Relaxed structures from a DFT study of a Si vacancy near the interface of SiO2 on Si(111)

They can include metastable forms and reference structures, such as a clean host or a free molecule. Learned potentials proposed many of the starting structures, and made any amorphous part.

A periodic cell (H6O85Si181, charge +2), relaxed in HSE06:
272
Lattice="11.5491 0 0 0 13.3358 0 -0.2515 0.7446 30.4363" pbc="T T T"
Si 9.532 3.607 0.576
Si 7.586 0.192 0.658
Si 11.421 0.266 0.702
Si 1.965 3.436 0.717
Si 0.021 6.882 0.744
Si 3.755 6.915 0.75
Si 9.559 10.236 0.673
Si 1.832 10.264 0.735
Si 5.588 10.322 0.667
Si 3.767 0.379 0.778
Si 5.668 3.584 0.844
Si 7.61 6.84 0.876
Si 7.638 2.447 1.416
Si 11.46 2.495 1.433
Si 7.564 9.154 1.363
Si 1.834 12.51 1.44
Si 1.892 5.696 1.485
Si 9.602 5.787 1.506
Si 3.738 9.141 1.513
Si 11.471 9.123 1.493
Si 5.651 12.504 1.504
Si 9.52 12.453 1.472
Si 5.652 5.796 1.613
Si 3.809 2.484 1.758
Si 7.627 2.449 3.801
Si 11.456 2.475 3.814
Si 7.591 9.136 3.761
Si 11.456 9.124 3.846
Si 1.827 12.482 3.816
Si 9.525 12.459 3.829
Si 1.854 5.749 3.856
Si 5.659 5.789 3.949
Si 9.569 5.777 3.861
Si 3.756 9.132 3.861
Si 5.665 12.474 3.858
Si 3.766 2.464 4.05
Si 9.54 1.347 4.613
Si 7.623 4.669 4.624
Si 1.83 7.994 4.608
Si 5.686 8.035 4.639
Si 9.512 8.022 4.596
Si 7.596 11.342 4.599
Si 3.736 11.361 4.634
Si 11.455 11.358 4.612
Si 1.798 1.344 4.67
Si 5.719 1.343 4.673
Si 11.473 4.668 4.662
Si 3.743 4.685 4.766
Si 1.8 1.338 7.03
Si 5.695 1.333 7.017
Si 9.533 1.345 6.98
Si 7.62 4.674 6.989
Si 11.461 4.673 7.015
Si 1.831 8.002 6.964
Si 5.683 8.022 6.993
Si 9.522 8.009 6.969
Si 7.6 11.332 6.96
Si 3.742 11.352 6.994
Si 11.453 11.357 6.977
Si 3.719 4.671 7.111
Si 9.53 10.238 7.748
Si 3.746 0.237 7.788
Si 7.615 0.212 7.758
Si 11.429 0.231 7.814
Si 5.694 3.562 7.771
Si 9.539 3.559 7.787
Si 3.751 6.914 7.79
Si 7.6 6.901 7.773
Si 11.455 6.907 7.762
Si 1.813 10.223 7.753
Si 5.673 10.243 7.771
Si 1.777 3.536 7.881
Si 5.647 3.587 10.122
Si 9.543 3.577 10.149
Si -0.079 6.904 10.12
Si 3.743 6.9 10.133
Si 7.601 6.898 10.133
Si 1.811 10.218 10.107
Si 5.671 10.233 10.125
Si 9.536 10.193 10.115
Si 7.571 13.528 10.107
Si 3.736 13.577 10.151
Si 11.433 13.567 10.184
Si 1.731 3.522 10.265
Si 7.617 2.429 10.827
Si 3.738 2.479 10.924
Si 1.828 5.778 10.943
Si 5.666 5.792 10.924
Si 9.543 5.813 10.902
Si 3.737 9.126 10.892
Si 7.603 9.129 10.906
Si 1.813 12.428 10.903
Si 5.655 12.447 10.93
Si 9.497 12.447 10.903
Si 11.45 9.113 10.954
Si 11.318 2.388 11.149
Si 7.312 2.632 13.097
Si 9.593 5.83 13.242
Si 3.74 9.136 13.226
Si 9.484 12.077 13.201
Si 1.833 12.438 13.241
Si 3.727 2.546 13.256
Si 1.841 5.785 13.291
Si 5.643 5.784 13.275
Si 7.64 9.111 13.253
Si 11.435 9.093 13.326
Si 5.667 12.467 13.284
Si 11.241 2.357 13.629
Si 1.831 1.338 13.946
Si 7.669 4.74 13.975
Si 5.678 8.038 13.97
Si 5.636 1.364 14.083
Si -0.084 4.676 14.098
Si 1.859 8.013 14.085
Si -0.07 11.345 14.121
Si 3.753 11.336 14.066
Si 3.744 4.723 14.225
Si 9.508 8.002 14.175
Si 7.52 11.309 14.205
Si 9.88 1.562 15.987
Si 2.091 1.36 16.209
Si 7.717 4.671 16.276
Si 5.729 8.07 16.277
Si 5.82 1.43 16.41
Si 0.039 4.786 16.415
Si 1.911 8.065 16.427
Si 3.766 11.36 16.412
Si 11.405 11.4 16.465
Si 9.509 7.959 16.569
Si 7.599 11.349 16.59
Si 3.792 4.762 16.658
Si 7.866 13.706 16.889
Si 0.152 13.69 16.997
Si 1.791 10.294 17.138
Si 3.935 13.575 17.118
Si 1.846 3.482 17.203
Si 5.819 3.668 17.177
Si 9.681 3.707 17.183
Si 7.473 6.812 17.175
Si 0.004 6.976 17.223
Si 3.887 7.086 17.326
Si 5.589 10.183 17.295
Si 9.528 10.188 17.321
O 8.101 0.636 18.489
O 0.373 0.61 18.611
H 3.888 13.6 18.598
O 6.901 6.489 18.699
O 1.51 3.049 18.766
O 9.729 3.815 18.833
O 6.126 3.902 18.775
O 1.631 10.292 18.757
O 4.161 7.476 18.916
O 5.274 9.872 18.892
O 9.578 10.025 18.957
Si 0.232 6.791 19.544
Si 1.133 1.685 19.571
Si 6.564 5.2 19.66
H 1.31 5.834 19.872
Si 4.571 8.752 19.874
O 10.338 6.16 20.024
O 7.999 11.793 19.987
Si 8.153 13.402 20.003
O 0.634 8.258 20.148
O 2.468 1.079 20.245
Si 9.542 4.742 20.184
Si 1.627 9.55 20.191
O 7.958 4.92 20.403
Si 8.91 10.502 20.359
O 3.171 9.216 20.526
O 9.567 13.8 20.597
O 5.332 5.415 20.683
O 0.127 1.95 20.788
O 7.019 0.721 20.899
O 8 9.348 21.008
O 5.582 8.506 21.125
O 1.112 10.624 21.257
O 10.049 10.859 21.419
O 4.689 1.444 21.483
O 10.053 4.05 21.52
Si 10.723 0.917 21.593
Si 3.108 1.484 21.68
Si 6.758 9.189 22.039
O -0.02 12.924 22
O 2.671 2.987 22.098
Si -0.097 11.314 22.058
Si 6.065 0.985 22.156
Si 5.207 5.554 22.299
O 1.423 6.86 22.608
O 6.325 10.631 22.6
O 6.668 6.104 22.687
O 10.171 1.791 22.836
O 3.978 6.516 22.76
Si 10.466 3.393 22.925
O 2.633 13.812 22.857
H 0.631 7.226 23.002
O 6.672 2.11 23.134
O 5.103 4.147 23.08
O 5.821 13.046 23.079
O 0.453 3.662 23.208
O 7.191 8.413 23.405
Si 2.002 3.469 23.5
Si 2.597 6.392 23.626
O -0.011 10.826 23.576
Si 6.102 11.66 23.817
Si 7.057 6.92 24.012
Si 6.033 3.261 24.061
O 2.547 4.85 24.064
O 9.727 4.072 24.163
Si 2.236 0.765 24.413
O 2.294 2.358 24.631
O 8.427 6.34 24.668
O 4.826 11.254 24.702
O 0.725 13.647 24.687
O 7.242 4.047 24.757
O 7.361 11.794 24.835
O 2.317 10.931 24.92
H 9.851 13.068 24.895
O 2.391 7.177 25.033
Si 0.741 10.606 24.982
Si 8.637 4.771 25.088
O 5.819 6.704 25.052
O 5.101 2.724 25.272
O 0.612 9.05 25.333
O 3.27 13.328 25.378
Si 3.551 11.745 25.552
Si 11.102 13.076 25.648
Si 1.478 7.946 26.122
O 0.043 11.577 26.065
Si 7.551 11.969 26.437
O 9.051 4.627 26.643
Si 5.713 6.254 26.612
Si 5.078 3.186 26.83
O 5.712 4.673 26.899
O 8.94 11.271 26.892
O 7.534 13.524 26.862
O 0.343 7.13 26.967
O 10.925 13.983 26.959
O 3.789 11.46 27.129
O 7.036 6.915 27.216
O 2.463 8.582 27.237
O 6.371 11.23 27.223
O 4.362 6.798 27.272
O 3.622 3.221 27.511
O 5.929 2.124 27.685
O 10.926 3.159 27.84
O 10.62 9.354 27.817
O 8.493 2.388 27.857
Si 9.406 3.699 27.919
Si 7.298 1.339 27.965
O 1.543 1.748 27.953
Si 3.77 8.075 28.037
O 4.885 9.23 28.025
Si 5.023 10.833 27.972
Si -0.055 1.657 28.061
O 9.473 7.023 28.113
Si 10.904 7.769 28.087
Si 9.285 10.237 28.082
O 8.05 9.192 28.209
Si 7.969 7.583 28.307
Si 2.699 2.607 28.673
O 9.201 4.424 29.361
O 7.267 0.735 29.463
O 11.063 1.066 29.503
O 3.42 7.664 29.549
O 9.416 11.056 29.468
O 5.082 11.347 29.499
O 3.518 1.564 29.621
O 2.036 3.809 29.567
O 0.003 7.594 29.553
O 7.296 7.22 29.715
H 1.59 10.971 29.68
H 5.261 4.35 29.8

A periodic cell (H6O85Si181, charge +1, net moment 1 μB), relaxed in HSE06:
272
Lattice="11.5491 0 0 0 13.3358 0 -0.2515 0.7446 30.4363" pbc="T T T"
Si 9.526 3.6 0.58
Si 7.58 0.187 0.659
Si 11.415 0.26 0.705
Si 1.959 3.43 0.717
Si 0.017 6.878 0.742
Si 9.553 10.229 0.678
Si 1.826 10.259 0.739
Si 5.583 10.317 0.673
Si 3.761 0.373 0.78
Si 5.662 3.579 0.844
Si 3.751 6.91 0.751
Si 7.607 6.835 0.878
Si 7.631 2.441 1.419
Si 11.454 2.489 1.436
Si 7.558 9.147 1.369
Si 1.828 12.505 1.446
Si 1.885 5.692 1.485
Si 9.598 5.78 1.507
Si 3.732 9.135 1.519
Si 11.466 9.116 1.499
Si 9.513 12.447 1.475
Si 5.645 12.499 1.507
Si 5.647 5.791 1.615
Si 3.801 2.479 1.759
Si 7.619 2.443 3.805
Si 11.449 2.469 3.818
Si 7.584 9.128 3.766
Si 1.819 12.476 3.822
Si 9.517 12.452 3.833
Si 1.845 5.744 3.856
Si 9.562 5.769 3.861
Si 3.749 9.125 3.868
Si 11.448 9.118 3.852
Si 5.657 12.467 3.861
Si 5.652 5.782 3.952
Si 3.756 2.459 4.051
Si 9.532 1.341 4.617
Si 7.617 4.662 4.629
Si 1.823 7.987 4.616
Si 5.68 8.027 4.646
Si 9.506 8.011 4.6
Si 7.588 11.335 4.603
Si 3.729 11.355 4.64
Si 11.447 11.352 4.62
Si 1.791 1.338 4.676
Si 5.708 1.336 4.675
Si 11.466 4.661 4.669
Si 3.731 4.68 4.766
Si 1.789 1.331 7.037
Si 5.684 1.327 7.017
Si 9.522 1.337 6.984
Si 7.612 4.665 6.993
Si 11.451 4.665 7.023
Si 1.823 7.996 6.974
Si 5.677 8.015 7.001
Si 9.515 8.001 6.969
Si 3.733 11.346 7
Si 7.593 11.324 6.963
Si 11.441 11.351 6.985
Si 3.706 4.664 7.109
Si 3.736 0.232 7.795
Si 7.602 0.204 7.758
Si 11.418 0.226 7.825
Si 9.53 3.549 7.797
Si 5.679 3.557 7.769
Si 3.745 6.905 7.796
Si 7.595 6.891 7.779
Si 11.446 6.901 7.771
Si 1.803 10.219 7.761
Si 5.665 10.238 7.777
Si 9.519 10.224 7.753
Si 1.767 3.529 7.892
Si 5.646 3.57 10.112
Si 3.743 6.89 10.141
Si 7.598 6.891 10.141
Si 11.461 6.903 10.132
Si 1.798 10.215 10.116
Si 5.666 10.23 10.132
Si 9.521 10.205 10.113
Si 7.577 13.524 10.101
Si 9.53 3.558 10.161
Si 3.728 13.568 10.159
Si 11.406 13.559 10.196
Si 1.718 3.512 10.279
Si 7.594 2.42 10.832
Si 3.734 2.474 10.923
Si 1.823 5.773 10.945
Si 5.667 5.772 10.924
Si 9.539 5.798 10.908
Si 3.73 9.12 10.892
Si 7.6 9.122 10.909
Si 1.798 12.43 10.91
Si 5.655 12.448 10.934
Si 9.48 12.427 10.924
Si 11.431 9.116 10.958
Si 11.306 2.377 11.172
Si 7.432 2.509 13.13
Si 3.738 9.117 13.226
Si 3.737 2.534 13.258
Si 5.671 5.743 13.278
Si 1.846 5.788 13.294
Si 9.593 5.819 13.251
Si 7.623 9.116 13.258
Si 11.418 9.132 13.333
Si 9.432 12.342 13.256
Si 1.807 12.43 13.252
Si 5.657 12.453 13.293
Si 11.236 2.35 13.665
Si 1.836 1.335 13.945
Si 7.696 4.668 13.966
Si 5.684 8.007 13.951
Si 5.651 1.357 14.07
Si -0.073 4.672 14.097
Si 1.84 8.021 14.073
Si 3.738 11.325 14.053
Si 11.407 11.393 14.094
Si 3.752 4.713 14.214
Si 9.501 8.003 14.161
Si 7.534 11.308 14.169
Si 9.905 1.574 15.987
Si 2.099 1.355 16.21
Si 7.738 4.665 16.27
Si 5.732 8.068 16.258
Si 5.834 1.424 16.399
Si 0.048 4.789 16.416
Si 1.914 8.069 16.416
Si 3.768 11.357 16.4
Si 11.406 11.41 16.442
Si 3.806 4.758 16.647
Si 9.509 7.968 16.556
Si 7.601 11.359 16.554
Si 7.891 13.714 16.869
Si 0.16 13.691 17.006
Si 1.789 10.3 17.122
Si 3.949 13.572 17.112
Si 1.859 3.483 17.197
Si 5.835 3.663 17.165
Si 9.698 3.702 17.191
Si 7.477 6.811 17.157
Si 0.005 6.983 17.212
Si 3.893 7.086 17.309
Si 5.602 10.187 17.273
Si 9.527 10.203 17.302
O 8.129 0.637 18.476
O 0.393 0.602 18.624
H 3.899 13.585 18.592
O 6.904 6.49 18.686
O 1.626 10.298 18.745
O 1.531 3.049 18.767
O 9.749 3.823 18.845
O 6.132 3.899 18.771
O 4.164 7.476 18.905
O 5.292 9.869 18.876
O 9.568 10.043 18.945
Si 0.238 6.798 19.53
Si 1.149 1.689 19.569
Si 6.572 5.201 19.644
H 1.317 5.84 19.857
Si 4.581 8.754 19.852
O 10.351 6.17 20.038
O 8 11.812 20.009
Si 8.164 13.42 19.992
O 0.647 8.261 20.148
Si 9.55 4.753 20.184
Si 1.637 9.555 20.175
O 2.48 1.085 20.259
Si 8.913 10.515 20.349
O 7.964 4.933 20.397
O 3.183 9.228 20.509
O 9.572 13.817 20.604
O 5.341 5.416 20.677
O 0.142 1.962 20.789
O 7.027 0.754 20.88
O 8.006 9.364 21.012
O 5.588 8.504 21.111
O 1.127 10.627 21.251
O 10.062 10.865 21.406
O 4.696 1.457 21.5
O 10.044 4.059 21.53
Si 10.739 0.926 21.587
Si 3.115 1.493 21.69
Si 6.758 9.188 22.029
Si -0.085 11.319 22.042
O -0.007 12.929 21.991
Si 6.083 0.996 22.147
O 2.674 2.993 22.113
Si 5.216 5.551 22.289
O 1.439 6.856 22.602
O 6.305 10.617 22.608
O 6.677 6.093 22.689
O 10.199 1.795 22.842
O 3.991 6.516 22.761
Si 10.472 3.401 22.926
O 2.644 13.822 22.872
H 0.636 7.208 22.986
O 6.687 2.114 23.137
O 5.108 4.145 23.075
O 5.855 13.048 23.061
O 0.455 3.699 23.208
O 7.197 8.407 23.395
Si 2 3.482 23.508
Si 2.609 6.395 23.625
O -0.003 10.834 23.565
Si 6.104 11.663 23.812
Si 7.063 6.918 24.008
Si 6.035 3.262 24.058
O 2.56 4.857 24.077
O 9.727 4.06 24.174
Si 2.231 0.776 24.421
O 2.273 2.369 24.643
O 8.431 6.337 24.67
O 4.823 11.286 24.702
O 0.721 13.648 24.687
O 7.239 4.049 24.765
O 7.362 11.784 24.835
O 2.317 10.944 24.923
H 9.846 13.075 24.889
O 2.397 7.188 25.029
Si 0.742 10.613 24.972
Si 8.637 4.769 25.092
O 5.824 6.709 25.05
O 5.098 2.722 25.266
O 0.617 9.057 25.324
O 3.26 13.345 25.397
Si 3.548 11.761 25.557
Si 11.096 13.077 25.643
Si 1.479 7.953 26.116
O 0.033 11.576 26.056
Si 7.547 11.967 26.436
O 9.05 4.626 26.647
Si 5.71 6.254 26.608
Si 5.071 3.183 26.825
O 5.697 4.673 26.894
O 8.937 11.274 26.896
O 7.524 13.523 26.857
O 0.341 7.137 26.958
O 10.919 13.979 26.958
O 3.788 11.466 27.133
O 7.034 6.905 27.218
O 2.46 8.586 27.236
O 6.367 11.228 27.223
O 4.359 6.802 27.265
O 3.615 3.211 27.507
O 5.926 2.126 27.681
O 10.922 3.153 27.842
O 10.616 9.355 27.812
O 8.49 2.383 27.853
Si 9.403 3.695 27.922
Si 7.293 1.336 27.965
O 1.537 1.741 27.953
Si 3.766 8.075 28.036
O 4.882 9.231 28.02
Si 5.021 10.833 27.975
Si -0.06 1.65 28.064
O 9.473 7.022 28.107
Si 10.903 7.771 28.083
Si 9.28 10.235 28.082
O 8.047 9.187 28.197
Si 7.968 7.579 28.306
Si 2.694 2.599 28.674
O 9.194 4.418 29.362
O 7.261 0.732 29.461
O 11.057 1.057 29.503
O 0.001 7.595 29.548
O 3.419 7.662 29.547
O 9.409 11.047 29.47
O 5.079 11.343 29.501
O 3.513 1.556 29.619
O 2.031 3.802 29.564
O 7.296 7.221 29.713
H 1.585 10.966 29.685
H 5.254 4.344 29.8

A periodic cell (H6O85Si181), relaxed in HSE06:
272
Lattice="11.5491 0 0 0 13.3358 0 -0.2515 0.7446 30.4363" pbc="T T T"
Si 9.52 3.603 0.583
Si 7.578 0.19 0.664
Si 11.411 0.262 0.707
Si 1.953 3.434 0.718
Si 0.015 6.877 0.741
Si 9.552 10.229 0.685
Si 1.821 10.259 0.747
Si 5.58 10.315 0.677
Si 3.755 0.375 0.782
Si 5.656 3.579 0.847
Si 3.748 6.911 0.752
Si 7.607 6.833 0.878
Si 7.625 2.443 1.426
Si 11.449 2.491 1.439
Si 7.555 9.144 1.372
Si 1.882 5.694 1.493
Si 9.597 5.782 1.515
Si 3.728 9.134 1.526
Si 11.462 9.114 1.508
Si 9.51 12.448 1.48
Si 1.822 12.506 1.453
Si 5.64 12.499 1.507
Si 5.644 5.792 1.617
Si 3.793 2.481 1.762
Si 7.61 2.443 3.812
Si 11.44 2.471 3.823
Si 7.578 9.122 3.769
Si 1.81 12.476 3.83
Si 9.509 12.451 3.839
Si 1.839 5.743 3.867
Si 9.557 5.769 3.871
Si 3.742 9.122 3.876
Si 11.443 9.116 3.863
Si 5.648 12.466 3.862
Si 5.646 5.779 3.957
Si 3.743 2.46 4.052
Si 9.524 1.341 4.623
Si 7.612 4.661 4.641
Si 1.817 7.985 4.632
Si 9.5 8.01 4.614
Si 7.578 11.329 4.601
Si 3.719 11.353 4.647
Si 11.438 11.351 4.633
Si 1.779 1.339 4.686
Si 5.693 1.338 4.673
Si 11.459 4.661 4.683
Si 5.674 8.023 4.655
Si 3.725 4.679 4.779
Si 1.772 1.331 7.048
Si 5.664 1.328 7.012
Si 9.508 1.335 6.988
Si 7.606 4.658 7.007
Si 11.441 4.662 7.04
Si 1.817 7.991 6.994
Si 5.671 8.008 7.012
Si 9.507 8.005 6.987
Si 3.721 11.344 7.008
Si 7.579 11.316 6.956
Si 11.428 11.352 7
Si 3.705 4.655 7.123
Si 7.577 0.197 7.732
Si 3.72 0.231 7.802
Si 11.401 0.229 7.842
Si 5.676 3.549 7.792
Si 9.521 3.541 7.82
Si 3.742 6.897 7.812
Si 7.591 6.885 7.794
Si 11.436 6.9 7.792
Si 1.791 10.218 7.777
Si 5.653 10.232 7.782
Si 9.504 10.23 7.771
Si 1.758 3.529 7.908
Si 5.664 3.54 10.136
Si 1.781 10.217 10.134
Si 5.652 10.226 10.137
Si 9.496 10.225 10.134
Si 7.55 13.524 10.06
Si 9.507 3.527 10.188
Si 3.747 6.877 10.16
Si 7.595 6.875 10.158
Si 11.445 6.903 10.156
Si 3.707 13.565 10.167
Si 11.369 13.56 10.216
Si 1.709 3.51 10.297
Si 7.578 2.378 10.887
Si 3.728 2.475 10.927
Si 5.67 5.745 10.94
Si 9.534 5.773 10.929
Si 3.718 9.113 10.896
Si 7.585 9.111 10.911
Si 1.769 12.436 10.92
Si 5.635 12.445 10.935
Si 9.425 12.444 10.942
Si 1.816 5.775 10.952
Si 11.403 9.126 10.967
Si 11.3 2.377 11.211
Si 7.791 2.041 13.195
Si 3.744 9.088 13.232
Si 3.787 2.539 13.262
Si 5.773 5.648 13.295
Si 1.861 5.823 13.3
Si 9.583 5.765 13.277
Si 7.617 9.136 13.261
Si 11.351 9.231 13.34
Si 1.746 12.441 13.267
Si 5.58 12.438 13.302
Si 9.21 12.771 13.267
Si 11.295 2.372 13.723
Si 7.782 4.404 13.935
Si 5.712 7.952 13.935
Si 1.886 1.349 13.955
Si 5.699 1.349 14.02
Si 1.798 8.071 14.049
Si -0.033 4.696 14.113
Si 9.482 7.989 14.148
Si 3.675 11.298 14.052
Si 7.509 11.349 14.124
Si 11.227 11.574 14.054
Si 3.782 4.729 14.203
Si 9.966 1.605 16.027
Si 2.126 1.359 16.223
Si 7.774 4.634 16.244
Si 5.754 8.069 16.241
Si 5.857 1.421 16.358
Si 0.07 4.809 16.437
Si 1.932 8.082 16.389
Si 3.761 11.361 16.402
Si 11.386 11.448 16.406
Si 9.509 7.986 16.545
Si 7.605 11.389 16.514
Si 3.838 4.762 16.641
Si 7.921 13.742 16.852
Si 0.187 13.703 17.037
Si 7.495 6.793 17.126
Si 1.765 10.306 17.081
Si 3.983 13.578 17.11
Si 1.888 3.493 17.202
Si 5.866 3.652 17.159
Si 9.725 3.711 17.218
Si 0.018 7.021 17.202
Si 5.622 10.2 17.238
Si 3.912 7.095 17.292
Si 9.52 10.228 17.283
O 8.122 0.65 18.472
H 3.95 13.58 18.592
O 0.452 0.589 18.657
O 6.924 6.458 18.659
O 1.516 10.251 18.704
O 1.568 3.057 18.777
O 6.146 3.877 18.776
O 9.778 3.836 18.875
O 4.168 7.501 18.895
O 5.334 9.883 18.852
O 9.557 10.065 18.933
Si 0.234 6.798 19.51
Si 1.188 1.7 19.582
Si 6.586 5.186 19.634
H 1.275 5.794 19.828
Si 4.602 8.785 19.821
O 10.334 6.208 20.023
O 7.997 11.834 20.025
Si 8.176 13.44 19.983
Si 9.56 4.777 20.195
Si 1.642 9.573 20.15
O 2.516 1.103 20.284
O 0.752 8.193 20.254
Si 8.91 10.533 20.34
O 7.97 4.93 20.412
O 3.203 9.299 20.46
O 9.599 13.828 20.571
O 5.354 5.421 20.669
O 0.172 1.979 20.796
O 7.061 0.786 20.897
O 8.006 9.381 21.01
O 5.582 8.53 21.103
O 1.126 10.636 21.232
O 10.066 10.874 21.397
O 4.724 1.484 21.529
O 10.087 4.11 21.543
Si 10.75 0.943 21.57
Si 3.141 1.513 21.714
H 1.372 7.353 21.951
Si 6.757 9.205 22.023
Si -0.082 11.332 22.031
O -0.002 12.943 21.987
O 2.69 3.009 22.142
Si 6.115 1.02 22.161
Si 5.22 5.564 22.279
O 6.311 10.637 22.605
O 6.677 6.112 22.685
O 1.339 6.719 22.67
O 10.18 1.812 22.813
O 3.988 6.524 22.753
Si 10.479 3.414 22.93
O 2.671 13.835 22.893
O 5.116 4.162 23.074
O 5.888 13.07 23.074
O 6.714 2.138 23.155
O 0.461 3.654 23.26
O 7.184 8.425 23.394
Si 2.012 3.485 23.539
Si 2.598 6.389 23.617
O 0.013 10.85 23.554
Si 6.119 11.677 23.813
Si 7.063 6.933 24.006
Si 6.044 3.286 24.063
O 2.561 4.864 24.11
O 9.717 4.062 24.174
Si 2.247 0.788 24.438
O 2.31 2.377 24.673
O 8.432 6.358 24.669
O 4.834 11.304 24.699
O 0.729 13.676 24.687
O 7.235 4.082 24.777
O 7.375 11.783 24.842
O 2.327 10.955 24.912
H 9.853 13.091 24.882
O 2.421 7.219 25.006
Si 0.749 10.626 24.965
Si 8.643 4.791 25.091
O 5.826 6.716 25.052
O 5.105 2.738 25.268
O 0.619 9.082 25.341
O 3.264 13.347 25.421
Si 3.555 11.763 25.559
Si 11.103 13.097 25.637
O 0.045 11.598 26.046
Si 1.484 7.96 26.095
Si 7.554 11.967 26.443
O 9.056 4.642 26.647
Si 5.715 6.258 26.609
Si 5.073 3.19 26.829
O 5.705 4.677 26.905
O 0.352 7.142 26.949
O 8.945 11.277 26.903
O 7.528 13.523 26.863
O 10.917 13.993 26.955
O 3.794 11.454 27.131
O 7.039 6.91 27.218
O 2.466 8.583 27.227
O 6.373 11.227 27.226
O 4.362 6.798 27.269
O 3.618 3.218 27.511
O 5.922 2.123 27.68
O 8.484 2.395 27.84
O 10.918 3.162 27.848
O 10.625 9.359 27.817
O 1.535 1.752 27.949
Si 9.399 3.707 27.921
Si 7.294 1.342 27.965
Si 3.765 8.073 28.034
O 4.888 9.223 28.019
Si 5.026 10.825 27.977
Si -0.063 1.659 28.066
O 9.482 7.027 28.098
Si 10.915 7.773 28.076
Si 9.289 10.236 28.088
O 8.054 9.189 28.198
Si 7.977 7.58 28.305
Si 2.692 2.607 28.675
O 9.185 4.423 29.363
O 7.267 0.743 29.462
O 11.057 1.061 29.503
O 0.004 7.592 29.545
O 3.415 7.666 29.546
O 9.412 11.048 29.476
O 5.08 11.336 29.502
O 3.505 1.559 29.62
O 2.026 3.81 29.562
O 7.307 7.218 29.712
H 1.579 10.964 29.692
H 5.25 4.342 29.802
